Calculated properties

nickel monophosphide [Pbca] was studied in GGA-PBEsol, where its formation energy equals -0.53 eV per atom.